Calculated properties

Formula, Space group, Functional, Absorptive part ε2 of the interband dielectric function averaged from 800 to 2500 nm
La₂Pd₅, "Cccm, orthorhombic", r2SCAN, 32
Mn₄Co₃Pt, "Pmmm, orthorhombic", r2SCAN, 22
Ti₃CSb, "Cmcm, orthorhombic", r2SCAN, 34
Mg2Pd8Se, Immm, r2SCAN, 40
ScZr₅Ru₄, "P4/mmm, tetragonal", r2SCAN, 39
La4SiSe2S, P2/m, r2SCAN+rVV10, 4.7
PtIrTe6, R-3, r2SCAN+rVV10, 35
Cu₂ZrGe, "Cmcm, orthorhombic", r2SCAN, 26
ZrIrAs, "Imm2, orthorhombic", r2SCAN, 26
Sc2ZrCuO, P4/mmm, r2SCAN, 24
SrMnN₃, "Cmcm, orthorhombic", r2SCAN, 16
La₂CuSn₃, "Fmmm, orthorhombic", r2SCAN, 25